{"compound": "Ga2Sb2SeS2Te3", "system": "sheet", "method": "PBE", "remark": "doubtful", "density of states at the Fermi level [states/eV per atom]": 0.414}
{"compound": "Zr3N", "space_group": "R-3c", "system": "-2.25% equibiaxial strain in (0001)", "method": "PBE+rVV10L", "density of states at the Fermi level [states/eV per atom]": 0.864}
{"compound": "Mg2LiPd3In2", "space_group": "P-4m2", "method": "r²SCAN+rVV10", "density of states at the Fermi level [states/eV per atom]": 0.319}
{"compound": "V2CO", "space_group": "R-3m", "system": "-1% equibiaxial strain in (0001)", "method": "PBE", "density of states at the Fermi level [states/eV per atom]": 0.516, "mean Fermi velocity [10⁵ m/s]": 4.253, "mean in-plane stress, positive in tension [GPa]": -4.927}